HSE06 predicts that the (1 1 0) surface of Ca3Co4Ga2 (space group C2/m) (t_film = 7.6 Å) has a D(E) averaged from about 0.2 eV below to about 0.2 eV above E_F of 0.223 states/eV per atom, a spin polarization P close to the Fermi level of 65.01 % and a maximum site-projected spin moment of 2.064 μ_B.
rVV10 gives a sheet of Nb2CSSe (space group P3m1) (3 layers) (remark: doubtful) a work function Φ of 5.14 eV.
PBEsol gives a neutral Ga vacancy in Fe4NiGa2 (space group R-3m) (28-atom cell) a D(E) averaged from about 0.4 eV below to about 0.4 eV above E_F of 0.734 states/eV per atom, a spin polarization P close to the Fermi level of -4.46 %, a net spin magnetic moment per cell of 33.49 μ_B and a maximum site-projected spin moment of 2.270 μ_B.
r2SCAN predicts that TaNb2 (space group I4/mmm) has a formation energy of 0.00 eV per atom.